DFT results

copper aluminum selenide Cu$_6$Al$_{19}$Se$_{32}$ (space group Cm), elements: Al and Cu; DFT-r2SCAN; lowest Al–Cu antisite pair formation energy: -0.33 eV